Computed values

According to r²SCAN+SOC, Ta(Zr) (site 2 of 3) in Zr2S3 [P-31c, No. 163] (1/16 substitution) (remark: doubtful: it includes the strain energy of another functional's geometry) has a substitution energy E_sub of 2.12 eV. At the DFT (r2SCAN) level, Mn(Mo) in WMoSi2 [P4mm, No. 99] (1/8 substitution) shows a lattice constant a of 3.160 Å, a unit-cell edge length c of 5.525 Å, a mean dopant-site bond length (CN = 14) of 2.800 Å and a relative variation of the volume per atom of -1.151 %. According to PBEsol+DMFT, a sheet of CuV2F12 [P-1] (1 layer) has a maximum PM-phase persistent d-shell moment of 0.967 Bohr magnetons and a highest instantaneous on-site magnetic moment of the d electrons of 0.993 Bohr magnetons. At the HSEsol level, a (100) film of In2Te (about 9 Å thick, with Ag for the outermost In) shows a vacuum work function of 4.85 eV. At the DFT (PBEsol) level, the (010) surface of Sc5AlN6 [Cmmm] (13.2 Å film) shows a surface formation energy of 1.21 J/m². According to BEEF-vdW, neutral Vac(Zn) (13-fold site) in HfPdZn4 [P4/mmm, No. 123] (calculated in a cell of 24 atoms) has a N(E) within ~0.4 eV of E_F of 0.510 states/eV per atom. According to MS2, Hf6Ta2Si2GeC [C2, No. 5] has a N(E) within ~0.4 eV of E_F of 0.403 states/eV per atom. At the DFT (LDA) level, a free-standing 2D crystal of TiSn3S3Se5 [Pm, No. 6] (2L) (remark: doubtful) shows an ionization potential (IP) of 6.25 eV. According to DFT (r2SCAN), Cd substituting for Al in BaCuZnAl [R3m] (1 in 8) has a N(E) within ~0.4 eV of E_F of 0.518 states/eV per atom. According to hybrid DFT (HSE06), Mo(Sc) in wolframite-type scandium orthoniobate [P2/c, No. 13] (1/4 substitution) has a lattice constant a of 4.789 Å, a unit cell dimension b of 5.695 Å, a unit-cell edge length c of 5.097 Å, a mean dopant-site bond length (CN = 6) of 2.103 Å and a relative variation of the volume per atom of 0.217 %. According to PET-OMAD-S (machine-learned potential), V2Ta3Nb2C7 [R3m, No. 160] has a G_H of 162.6 GPa, a Hill-averaged Young's modulus of 411.4 GPa, an elastic stiffness constant C11 of 501.0 GPa, an elastic stiffness constant C12 of 172.0 GPa, an elastic stiffness constant C13 of 208.4 GPa and an elastic stiffness constant C33 of 448.9 GPa. At the HSEsol level, InBN2(110) surface [I-42d, No. 122] (6.3 Å thick film) shows a calculated electronic band gap of 1.64 eV.